Computed values

AgBaOH [No. 129] / LDA (remark: doubtful: it includes the strain energy of another functional's geometry) / ΔEf: -1.27 eV atom⁻¹
Hf2S3 [C2/m] / r2SCAN (remark: doubtful: two programs disagree under PBEsol) / mean NN distance: 2.507 Å / cell length b: 10.72 Å